Computed values

## a-InGaZnO (In:Ga:Zn = 2:3:1), O atom (bonded to 2 In and 1 Zn; 2.89 Å from the defect) at an O vacancy holding one H (charge +1; as H on metal; the missing O was bonded to 2 Ga and 1 Zn; nearest metals Ga at 1.7 Å, Zn at 2.2 Å, Ga at 2.2 Å, Zn at 2.8 Å and Ga at 3.2 Å)
r²SCAN results
remark: not checked against measurements; a learned potential made the glass; includes a lasting rearrangement of the glass; without the cell's charged background, about 0.2 eV higher per unit of positive charge; with the core hole its sign may differ
O 1s binding energy shift without final-state effects, relative to the O average in the defect-free film: -0.37 eV
O 1s binding energy shift without final-state effects, relative to the same atom in the absence of the defect: 0.20 eV

## amorphous ternary oxide containing gallium and zinc in a mole ratio of 1 to 2, O atom (bonded to 1 Ga and 3 Zn at 1.84 to 2.07 Å), defect-free, melt-quenched sample 7
r2SCAN with semicore states results
remark: such values missed their lab check; a learned potential made the glass
NQCC C_Q for ¹⁷O: 2.79 MHz